First-principles data

r²SCAN+rVV10 run on BaCaPtAl (R3m) finished: plasma frequency = 3.20 eV, rms Fermi velocity = 4.30 ×10⁵ m/s, resistivity times mean free path = 23.2 ×10⁻¹⁶ Ω m², lowest plasma frequency = 1.86 eV, highest plasma frequency = 3.70 eV, resistivity times mean free path along best axis = 18.0 ×10⁻¹⁶ Ω m²
DFT (r2SCAN) run on Ti8PtCu3 (P4/mmm) finished: states at the Fermi level per eV per atom of its element (Ti 3d) = 0.36, states at the Fermi level per eV per atom of its element (Pt 5d) = 0.29, states at the Fermi level per eV per atom of its element (Cu 3d) = 0.057
r²SCAN+rVV10 run on Cs2CeYSe4 (P-3m1) finished: electron density of states mass = 0.99 m_e, effective density of conduction states at 300 K = 2.5e+19 per cm³, distance to the next conduction band of its spin = 0.12 eV, distance to the conduction bottom of the other spin = 0.08 eV, hole mass = 38 m_e, hole density of states mass = 13 m_e
DFT (r2SCAN) run on LaRh2Ge2 (I4/mmm) finished: field gradient Vzz (La) = -6.26 ×10²¹ V/m², field gradient's asymmetry (La) = 0.00, quadrupole coupling size (La) = 31.2 MHz, highest NQR line (La) = 6.68 MHz, field gradient Vzz (Rh) = -3.24 ×10²¹ V/m², field gradient's asymmetry (Rh) = 0.00
DFT (r2SCAN) run on Sr2La3NpN6 (C2/m) finished: sizes of spin moments (with spin-orbit coupling, Np) = 1.78 μB
DFT (r2SCAN) run on Ti3Nb3Ge4 (Amm2) finished: mean interband ε2 from 800 to 2500 nm = 40
DFT (r2SCAN) run on ZrSiAs (Pnma) finished: nearest neighbours (Si–Si) = 2.46 Å, nearest neighbours (Si–As) = 2.65 Å, nearest neighbours (Zr–As) = 2.77 Å
DFT (r2SCAN) run on La2MgRh4Si3 (P-4m2) finished: bulk modulus = 136 GPa
r²SCAN+U run on CuFe(PO4)2 (P21/m) finished: magnetic moment = 0.00 μB/atom
r²SCAN+rVV10 run on ZrSnBr6 (C2/m) finished: electron effective mass = 1.40 m_e
r²SCAN+rVV10 run on Sc3Te2Se2 (C2/m) finished: mean Bader charge (Sc) = 1.68 e, mean Bader charge (Te) = -1.25 e, mean Bader charge (Se) = -1.27 e
hybrid DFT (HSE06) run on silver hollandite (AgMn4O8) finished: sizes of the largest moments within atomic spheres (Mn) = 2.92 μB
DFT (r2SCAN) run on Co2Pt (Pnma) finished: magnetisation = 1.32 T, spin polarisation at Fermi level = -72 %
r²SCAN+rVV10 run on FrMg4Bi2Sb (P4/mmm) finished: electron effective mass = 0.34 m_e
r²SCAN + spin-orbit coupling run on tritin tetroxide (P21/c) finished: valence spin splitting = 0.00 meV, valence spin splitting coefficient α = 0.00 eV Å, conduction spin splitting = 0.00 meV, conduction spin splitting coefficient α = 0.00 eV Å
r²SCAN+U run on CaCu3Mn2Ru2O12 (C2/m) finished: site moments (Mn) = 3.24 μB, site moments (Ru) = -1.25 μB
DFT (r2SCAN) run on AcRh3Sn2 (P6/mmm) finished: field gradient Vzz (Ac) = 22.4 ×10²¹ V/m², field gradient's asymmetry (Ac) = 0.00, field gradient Vzz (Rh) = 2.22 ×10²¹ V/m², field gradient's asymmetry (Rh) = 0.01, field gradient Vzz (Sn) = -14.5 ×10²¹ V/m², field gradient's asymmetry (Sn) = 0.00
r²SCAN+rVV10 run on Cs3PaPu2S6 (C2/m) finished: computed whole band gap of the insulating spin = 3.10 eV
DFT (r2SCAN) run on Y2Ni2Pt5Zn (P4/mbm) finished: nearest neighbours (Ni–Pt) = 2.52 Å, nearest neighbours (Y–Ni) = 2.61 Å, nearest neighbours (Pt–Zn) = 2.77 Å
DFT (r2SCAN) run on YHfCu4 (P4/mmm) finished: nearest neighbours (Hf–Cu) = 2.62 Å, nearest neighbours (Cu–Cu) = 2.66 Å, nearest neighbours (Y–Cu) = 2.89 Å
DFT (r2SCAN) run on Bi2VO5 (Ama2) finished: Curie Weiss temperature = 60 K
r²SCAN+rVV10 run on C22H24N2NiO8 (P-1) finished: bulk over shear modulus = 2.21, longitudinal sound speed = 5.00 km/s, transverse sound speed = 2.66 km/s, mean sound speed = 2.97 km/s, Debye temperature = 432 K, minimum lattice thermal conductivity = 1.4 W/(m K)
r²SCAN+rVV10 run on GdBr3·6H2O (P2/c) finished: magnetic moment = 0.32 μB/atom
DFT (r2SCAN) run on Sc3RuSi3 (Pnma) finished: nearest neighbours (Ru–Si) = 2.37 Å, nearest neighbours (Si–Si) = 2.43 Å, nearest neighbours (Sc–Si) = 2.70 Å
DFT (r2SCAN) run on Y3Pt4Al2 (C2/m) finished: nearest neighbours (Pt–Al) = 2.52 Å, nearest neighbours (Y–Pt) = 2.82 Å
DFT (r2SCAN) run on Rh6Zn5Ga (Cmmm) finished: absorption of a small sphere in water (400 to 700 nm) = 19 μm²/μm³, absorption of a small sphere in water (700 to 1350 nm) = 8.1 μm²/μm³
r²SCAN+rVV10 shifted to the HSE06 gap run on Ba2As3 (P21/c) finished: refractive index at long wavelengths = 3.28, electronic permittivity = 10.8, refractive index at 589 nm = 3.77, birefringence at long wavelengths = 0.279, birefringence at 589 nm = 0.477, onset of direct absorption at 1 per μm = 1.43 eV
DFT (r2SCAN) run on SrTi4(AsO4)6 (R-3) finished: energy above hull = 0.0 meV/atom, cohesive energy = 5.19 eV/atom, density = 3.75 g/cm³
DFT (r2SCAN) run on Ti3AlO (Cmcm) finished: volume = 13.7 Å³/atom
r²SCAN+rVV10 run on CsYZn2Cl8 (R-3) finished: formation energy = -2.02 eV/atom
DFT (r2SCAN) run on NbCr2Ni9 (P4/mmm) finished: colour CIELAB (L*) = 84, colour CIELAB (a*) = 0.00, colour CIELAB (b*) = 0.00, colour CIELAB (C*) = 0.00
DFT (r2SCAN) run on RbSrBO3 (P63/mmc) finished: field gradient Vzz (Rb) = 13.3 ×10²¹ V/m², field gradient's asymmetry (Rb) = 0.00, quadrupole coupling size (Rb) = 43.0 MHz, highest NQR line (Rb) = 21.5 MHz, field gradient Vzz (Sr) = -2.46 ×10²¹ V/m², field gradient's asymmetry (Sr) = 0.00